Computed values

## tetragonal NbTiBa<sub>2</sub>O<sub>6</sub> (P4/mmm, no. 123)
MACE-MPA-0 (machine-learned potential) results
lowest q = 0 optical phonon frequency ν<sub>opt</sub> (minus sign if imaginary): -97.75 cm⁻¹

## orthorhombic Ag<sub>3</sub>RbI<sub>6</sub> (Cmmm, no. 65)
PET-MAD-S 1.6 (machine-learned potential) results
lowest q = 0 optical phonon frequency ν<sub>opt</sub> (minus sign if imaginary): -25.11 cm⁻¹

## CoCu3Pt4 (P4/mmm)
EAM (force field) results
lowest q = 0 optical phonon frequency ν<sub>opt</sub> (minus sign if imaginary): 48.61 cm⁻¹

## TeAsI (C2/m)
rev-vdW-DF2 results
lowest q = 0 optical phonon frequency ν<sub>opt</sub> (minus sign if imaginary): 42.71 cm⁻¹

## rhombohedral CuGaSO (R3m, no. 160)
MACE-MPA-0 (machine-learned potential) results
lowest q = 0 optical phonon frequency ν<sub>opt</sub> (minus sign if imaginary): 51.10 cm⁻¹

## hexagonal ScYCO (P6<sub>3</sub>mc, no. 186)
DFT-PBEsol results
lowest q = 0 optical phonon frequency ν<sub>opt</sub> (minus sign if imaginary): 77.13 cm⁻¹
energy at which optical absorption first reaches 10 per micrometre: 1.655 eV
spectral reflectance at 589 nm: 33.45 %
refractive index at a wavelength of 589 nm: 3.487
extinction coefficient k at 589 nm: 0.909
refractive index at a wavelength of 193 nm: 2.167

## monoclinic WSrBa<sub>2</sub>S<sub>6</sub> (C2/m, no. 12)
SG4 results
lowest q = 0 optical phonon frequency ν<sub>opt</sub> (minus sign if imaginary): -60.67 cm⁻¹

## RbAgC2 (P42/mmc)
DFT (LDA) results
lowest q = 0 optical phonon frequency ν<sub>opt</sub> (minus sign if imaginary): 20.65 cm⁻¹

## trigonal AlIrCaO<sub>6</sub> (P-31c, no. 163)
SevenNet-0 (machine-learned potential) results
lowest q = 0 optical phonon frequency ν<sub>opt</sub> (minus sign if imaginary): 57.42 cm⁻¹

## Hg2Be3S4Se (I-4m2)
DFT-PBEsol results
lowest q = 0 optical phonon frequency ν<sub>opt</sub> (minus sign if imaginary): 25.90 cm⁻¹
ε<sub>∞</sub> (isotropic average): 7.428
direction-averaged n(0): 2.725

## orthorhombic NiPdFe (Amm2, no. 38)
SevenNet-l3i5 (machine-learned potential) results
lowest q = 0 optical phonon frequency ν<sub>opt</sub> (minus sign if imaginary): 85.58 cm⁻¹

## L12 Al<sub>3</sub>Ti (Pm-3m, no. 221), [110] axis strained by -3%, remaining dimensions unchanged
PET-MAD-S 1.6 (machine-learned potential) results
lowest q = 0 optical phonon frequency ν<sub>opt</sub> (minus sign if imaginary): 282.3 cm⁻¹